First-principles data

α-Ga₂O₃ in R3̄c, #167 was studied in HSE06, where its calculated direct band gap equals 4.89 eV, its calculated Eg^SOC equals 4.64 eV, its crystallographic density Dx equals 6.47 g/cc and its E_hull (compound itself excluded from the hull) equals 29 meV/atom. When Ga2O3 (R-3c) is measured, the smallest direct gap is 5.3 eV (α (corundum)), the band gap is 5.1 eV (α, corundum) and the density is 6.4 g/cm³ (α).